Simulation summary

Compound & Space group & System & Theory & Remark & Theoretical band gap [eV] & measured \\
\hline
NbW5Mo & Fmm2 & +2.25% biaxial strain in the (001) plane & HSE03 & - & 0.00 & - \\
RbKS & Pnma & - & DD-PBE0 & - & 4.20 & - \\
1T-platinum disulfide & - & +6.75% shear strain between [11-20] and [0001] & DD-r2SCANH & - & 0.99 & unstrained PtS2 (P-3m1): band gap = 0.95 eV (layer-type structure) \\
Pt$_{2}$Ta$_{3}$ZrGe$_{4}$ & P1 & P1 order with 50% unlike pairs & GGA-PBEsol & - & 0.00 & - \\
Ga$_{2}$Au$_{5}$Ca & Immm & on the lattice of CaAu5Si2 & GGA-PBEsol & - & 0.00 & - \\
KB2AsO6 & R-3 & - & HSE & - & 5.67 & - \\
ScInPbCl6 & P312 & +1.5% uniaxial strain along [0001] & HSE & - & 4.37 & - \\
AgRbCs$_{2}$F$_{6}$ & Fm$\bar{3}$m & on the lattice of Cs2RbCuF6 & GGA-PBEsol & doubtful: a missing or small moment may come from starting with too little spin, or none & 0.00 & - \\
Ga2SbPAs2 & Imm2 & on the lattice of Ga2AlPAs2 & r²SCAN & - & 0.00 & - \\
Cu$_{7}$Sb & Fm$\bar{3}$m & - & LDA & - & 0.00 & - \\
C10H18Br2N4S2Sn & P-1 & - & DD-PBE0 & - & 5.72 & - \\
Fe$_{4}$ReV & F$\bar{4}$3m & -1% biaxial strain in the (001) plane & PBEsol+DMFT & - & 0.00 & - \\